Calculations on the etch step (*Si)2(*SiF)SiF + F2(g) → (*Si)(*SiF)SiF2 + *SiF (F2 breaking the Si-Si back bond) on Si(100)-(2×1), with one F on each dimer atom (1.18 nm² cell) with RPBE//r²SCAN+rVV10 (remark: not checked against measurements) yield a reaction energy with the separated reactants as the zero of energy of -6.09 eV.
With rev-vdW-DF2//r²SCAN+rVV10, we obtain for the reaction OH* + PhSH → SPh* + H2O (PhSH = benzenethiol) on amorphous HfO2 with 6.7 OH per nm² (1.19 nm² cell) (remark: r2SCAN+rVV10 missed its lab check on barriers; an approximate top, which may be no true saddle; one patch of a glass that a learned potential made) an energy barrier with respect to the adsorbed state of 0.11 eV and a transition-state energy relative to the separated reactants of -0.79 eV.
Calculations on oxygen-site chlorine in tetragonal GeO2 (BTE-RTA, T = 300 K, q = +1, n_def = 1e20 cm⁻³, carrier-phonon scattering not included) with HSE06 (partly with r²SCAN force constants) + T-matrix and Boltzmann transport (remark: the same calculation in r2SCAN missed its lab check on dopants that give free carriers; the defect's scattering is probably a little low; rough, as an atom is too loosely held to be harmonic) yield a phonon frequency at 50% cumulative lattice thermal conductivity of 4.1 THz and a MFP below which phonons contribute 50% of the lattice thermal conductivity of 56 nm.
With ωB97X-D3(BJ), we obtain for the gas-phase WF6 + Al(CH3)3 ligand-exchange product complex before dissociation into W(CH3)F5 and Al(CH3)2F (in the singlet electronic state) an entropy relative to the separated reactants at 298 K and 1 bar of -175.2 J/(mol K), an additional inter-reactant F–Al bond distance of 1.84 angstrom, a MBO(F–Al) for the additional bond between reactants 1 and 2 of 0.53 and a sum of Hirshfeld atomic charges Σq over the fragment from reactant 1 of -0.12 e.
Calculations on tetragonal W5Si3 with RPBE + Boltzmann transport (remark: the same calculation in r2SCAN missed its lab check; the mean free path is too short for Boltzmann transport to be reliable) yield an electron mean free path λ along a at 295 K, from the ρλ product and the phonon-limited resistivity of 2.85 nm, an EMFP at 295 K, ∥ c (ρλ product / phonon-limited resistivity) of 2.72 nm, a current-weighted average electronic mean free path in the a direction at 295 K of 3.20 nm and a λe along c (current-weighted, T = 295 K) of 3.11 nm.
Calculations on an N atom (in FN; bonded to F, and to O of the surface) of reacted NF3 (split into FNO (with O from the slab, with no bond to the surface) and 2 × F (on Si)) on dehydrated amorphous SiO2 with strained, exposed Si sites and 1.4 free OH/nm² (coverage 0.69 × 10¹⁴ cm⁻²) with r²SCAN+rVV10 (remark: one small patch, and a learned potential made the glass; the surface is metastable, as it has a lower form; other products may be lower) yield a bond length d(N-F) of 1.64 angstrom, an adsorbate–surface N–O bond length of 1.11 angstrom and a height z (z = 0 at the top heavy atom of the adsorbate-free surface) of -0.7 angstrom.
With DD-RSH-CAM, we obtain for Cu on Li's site in ferroelectric LiTaO3 (space group R3c) (remark: this method missed its lab check on levels) a PL FWHM (300 K, hole capture, initial charge 0) of 0.74 eV.
Calculations on the gas-phase ligand exchange Rh(C2H4)2(acac) + Al(CH3)3 → Rh(C2H4)2(CH3) + Al(acac)(CH3)2 (acac: acetylacetonate) with transition-state theory with Eckart tunneling on PW6B95-D3(BJ)//ωB97X-D3(BJ) (remark: not checked against measurements; one step's saddle wasn't found in DFT; a far lower saddle may exist; overstated, as the saddle lies below the reactants) yield a log10 rate constant (cm3 molecule-1 s-1, 100 °C, high-P limit) of -9.5, a log10 rate constant (cm3 molecule-1 s-1, 200 °C, high-P limit) of -9.5, a log10 rate constant (cm3 molecule-1 s-1, 300 °C, high-P limit) of -9.6 and a log10 rate constant (cm3 molecule-1 s-1, 400 °C, high-P limit) of -10.1.
With ωB97M-V//ωB97X-D3(BJ), we obtain for ion-pair production in the gas phase (e + IrOCl3 → IrCl3⁺ + O⁻ + e) (remark: not checked against measurements; a ground state's spin is unsure) a thermodynamic threshold (T = 0 K) of 11.77 eV.
With LDA, we obtain for tetragonal (P42/nmc) Hf0.5Zr0.5O2 co-doped with Gd on 6.25% and Ti on 3.12% of the cation sites, with compensating vacancies on 1.56% of the O sites (0 GPa, Zr15Hf14Gd2TiO63 quasirandom supercell, single configuration) (remark: the same calculation in r2SCAN+rVV10 missed its lab check) a ΔE vs. Pca2_1 of -10.1 meV per formula unit.
Calculations on the reaction Rh(acac)(CO)2* + O* → Rh(acac)(CO)* + CO2* on Rh(111) precovered with 7.6 O per nm² (1.57 nm² cell, acac: acetylacetonate) with harmonic transition-state theory on optB88-vdW//rev-vdW-DF2 (remark: the same calculation in rev-vdW-DF2 missed its lab check on clean surfaces' barriers; the layer rearranges into a higher form than its reference, and a lower one may exist; the search may have missed a lower arrangement of the layer; the barrier may be too low, as DFT didn't follow the whole path; DFT didn't follow the whole path; may be too fast, as any rise to the separated fragments isn't counted) yield a log10 of the forward rate constant in s⁻¹ at 200 °C, per site at unit coverages of 3.8, a log10 of the forward rate constant in s⁻¹ at 300 °C, per site at unit coverages of 5.4 and a log10 of the forward rate constant in s⁻¹ at 400 °C, per site at unit coverages of 6.6.
Calculations on an O atom (bonded to 4 In; 2.36 Å from the defect) at an O vacancy (charge +2; the missing O was bonded to 4 In; nearest metals In at 2.4 Å, Ga at 2.4 Å, In at 2.6 Å, In at 2.7 Å and In at 2.7 Å) in amorphous In-Ga-Zn oxide (In:Ga:Zn = 3:1:1) with LAK on r²SCAN geometries (remark: such values missed their lab check; a learned potential made the glass; the structure isn't a minimum in HSE06) yield a C_Q(¹⁷O) of -3.25 MHz.
With PBE0-D3(BJ)//ωB97X-D3(BJ), we obtain for the gas-phase dissociation 1-C6H12 → CH3CH2CH2CHCHCH2 + H (parent molecule: 1-hexene) (remark: not checked against measurements) a BDE(0 K) of 3.37 eV.
Calculations on silicon-doped Hf0.5Zr0.5O2 in the polar Pca2_1 phase, Si on 6.25% of cation sites (lattice-matched to the polar phase's (001) plane under -2% biaxial strain, own minimum-energy orientation, cation disorder from a single Hf15Zr15Si2O64 SQS) with PBEsol (remark: not checked against measurements) yield an energy referenced to the polar Pca21 film of -0.8 meV per formula unit.
With optB88-vdW//rev-vdW-DF2, we obtain for an adsorbed layer of iodine atoms on the Si termination of HfSi(210) (lattice constants a > c > b) (cell cross-section 1.07 nm^2) (remark: not checked against measurements) an average formation energy per adsorbate with respect to I2 gas, 0.9 adsorbates/nm² of -1.88 eV, an average formation energy per adsorbate with respect to I2 gas, 1.9 adsorbates/nm² of -1.88 eV, an average formation energy per adsorbate with respect to I2 gas, 2.8 adsorbates/nm² of -1.83 eV, an average formation energy per adsorbate with respect to I2 gas, 3.7 adsorbates/nm² of -1.84 eV, an average formation energy per adsorbate with respect to I2 gas, 4.7 adsorbates/nm² of -1.78 eV and an average formation energy per adsorbate with respect to I2 gas, 5.6 adsorbates/nm² of -1.74 eV.
With r²SCAN+rVV10, we obtain for a shorted capacitor of polar (Pca21) Hf0.5Zr0.5O2 (111) between Cu(111) electrodes (6 cation planes thick, ordered alloy, fcc Cu strained to fit the film, abrupt single-domain model, polarization counted from cubic fluorite) (remark: not checked against measurements) a mean bulk cation–anion polar displacement along the out-of-plane direction of 0.17 angstrom.